GaAl2As3, (010) film, about 12 Å thick ({110} on the underlying cubic axes), with Sb for the outermost As; revPBE; ionization potential 4.49 eV
RuIr (R-3m), Pt substituting for Ru, 1 in 16; DFT (PBEsol); density of states N(E) averaged over approximately E_F ± 0.4 eV 0.934 states/eV per atom
NbRe2Si8Ta (P-1); DFT-LDA; density of states N(E) averaged over approximately E_F ± 0.4 eV 0.215 states/eV per atom
C3Ge2Si5 (I-4m2), N_C (site 1 of 2), dopant: N, 16.7%; PBE+D3(BJ); density of states N(E) averaged over approximately E_F ± 0.4 eV 0.219 states/eV per atom
Ag2CuSn (Pmm2); DFT (r2SCAN); formation energy per atom 0.09 eV/atom
Ta2Se (P4/nmm), Br substituting for Se, 1 in 8; PBE+D3(BJ); density of states N(E) averaged over approximately E_F ± 0.4 eV 0.589 states/eV per atom
CNNbTa (R3m); PET-OMAD-S (machine-learned potential); cell volume per atom 10.8 Å³ per atom
CGe3 (P-4m2), neutral V_Ge (next to 2 C and 2 Ge), 32-atom host supercell, Ge-rich regime; MACE-MPA-0 (machine-learned potential) (remark: doubtful: it relaxed to a cell whose proportions differ from the given one's by over 8%); E_f 0.79 eV
In2Sb2TeSe5, sheet; PET-OMat-S+D3(BJ) (machine-learned potential); formation energy per atom -0.28 eV/atom
ditantalum silicide (Ta2Si), thin (101)-oriented layer, approximately 10 Å thick; DFT (PBEsol); electron work function 4.07 eV
europium hexaboride (EuB6) (Pm-3m), neutral B_i, 28-atom host supercell, Eu-rich regime; r²SCAN+D4; E_f 4.77 eV
AsGa2N (Cm), (010) face, 5.3 Å thick film; DFT (PBEsol); ionization potential 5.37 eV